Simulation summary

Formula, Space group, Case, Method, Remark, Highest phonon wavenumber at q = 0 (without LO–TO splitting) [1/cm]
In₂AlBAs₄, Amm2, at 4 GPa, r2SCAN meta-GGA, without LO-TO splitting, 555
V2Al, I4/mmm, -, DFT-LDA, without LO-TO splitting, 359